{"compound": "rutile-type RuO2", "method": "revTPSS", "cell length a [angstrom]": 4.490, "lattice parameter c [angstrom]": 3.119, "measured": "a = 4.51, c = 3.11 Å (tetragonal)"}